First-principles data

| Compound | Method | Depth of EF below the CBM at room temperature [eV] | log10 of the dissolved n-type dopant concentration (atoms/cm³) |
|---|---|---|---|
| zincospiroffite (O8Te3Zn2) | py-sc-fermi, on r2SCAN's energies with HSE06's band edges | 2.07 | 18.5 |